Computed values

## AgCu3Al6 [P3m1]
HSE06 results
frequency of the lowest Γ-point optical mode (negative values denote imaginary frequencies): 66.64 1/cm

## coronene (C₂₄H₁₂), pressurized to 1 GPa
r2SCAN+D3(BJ) results
frequency of the lowest Γ-point optical mode (negative values denote imaginary frequencies): 44.97 1/cm

## Sr2Ni3ZnGe4 [P-4m2]
PBEsol results
frequency of the lowest Γ-point optical mode (negative values denote imaginary frequencies): 64.98 1/cm

## ScPt5As [P4/mmm]
PET-OMat-S (machine-learned potential) results
frequency of the lowest Γ-point optical mode (negative values denote imaginary frequencies): 77.02 1/cm

## Ag₂GeTe₄Zn [I4̄2m, tetragonal]
PET-OMAD-S (machine-learned potential) results
frequency of the lowest Γ-point optical mode (negative values denote imaginary frequencies): 30.75 1/cm

## ordered Hf₀.₅Zr₀.₅Si [P4/mmm, tetragonal], uniaxial strain ∥ [100]: +3%
SevenNet-l3i5 (machine-learned potential) results
frequency of the lowest Γ-point optical mode (negative values denote imaginary frequencies): 78.43 1/cm

## CaScIn₆ intermetallic [P4/mmm, tetragonal]
PET-OMat-S (machine-learned potential) results
frequency of the lowest Γ-point optical mode (negative values denote imaginary frequencies): 59.36 1/cm

## Ta3Mo4 [I4/mmm]
EAM (force field) results
frequency of the lowest Γ-point optical mode (negative values denote imaginary frequencies): 73.38 1/cm

## Fe10CoPt [P-1]
PET-OMat-S (machine-learned potential) results
frequency of the lowest Γ-point optical mode (negative values denote imaginary frequencies): 120.0 1/cm

## Ir7Sb [Fm-3m]
PET-OMat-S (machine-learned potential) results
frequency of the lowest Γ-point optical mode (negative values denote imaginary frequencies): 70.79 1/cm

## SrMn2F6 [P-31m]
PBEsol results
frequency of the lowest Γ-point optical mode (negative values denote imaginary frequencies): 81.29 1/cm

## RhCu₅ intermetallic [Amm2, orthorhombic]
PET-OMat-S (machine-learned potential) results
frequency of the lowest Γ-point optical mode (negative values denote imaginary frequencies): 78.35 1/cm

## Sb2SSeTe [C2/m]
r2SCAN+D3(BJ) results
frequency of the lowest Γ-point optical mode (negative values denote imaginary frequencies): 44.82 1/cm

## Y4Sc3 [I4/mmm]
PET-OMat-S (machine-learned potential) results
frequency of the lowest Γ-point optical mode (negative values denote imaginary frequencies): 48.35 1/cm

## F₆KSb [R3̄, rhombohedral]
HSE06 results
frequency of the lowest Γ-point optical mode (negative values denote imaginary frequencies): 40.72 1/cm

## FeCuNi3 [Imm2]
PET-OMat-S (machine-learned potential) results
frequency of the lowest Γ-point optical mode (negative values denote imaginary frequencies): 114.9 1/cm